* ring-opening step cyclo[CCCHCHCH]* → CHCHCHCC* on the Al-terminated Ni₂Al₃(101̄1) surface: rev-vdW-DF2 (remark: not checked against measurements) energy change of the surface reaction, each species adsorbed on its own 0.57 eV